1. m-hafnium dioxide, hydrogen in an interstitial position complexed with hydrogen in an interstitial position, net spin 1 μB at charge -1 and 0 μB at charge -2, in a metastable form at charge -2: HSE06 + one-dimensional multiphonon theory (remark: one charge is never the lowest (negative U); the pair isn't bound at some charges; one vibration describes it poorly; the host also self-traps holes; other routes probably dominate; depends on where the coupling is taken; such values missed their lab check badly, and real capture can be far faster) hole capture cross-section σp at room temperature via direct multiphonon emission, defect charge q = -2 before capture 7.4e-23 cm², hole capture cross-section σp at 150 K via direct multiphonon emission, defect charge q = -2 before capture 5.1e-23 cm², hole capture cross-section σp at 450 K via direct multiphonon emission, defect charge q = -2 before capture 2e-22 cm², nonradiative hole capture coefficient at room temperature, direct multiphonon emission, for a centre initially in charge state -2 4.9e-16 cm³/s, Ea of the hole-capture cross-section σp(T) around 300 K (initial charge state q = -2) 0.04 eV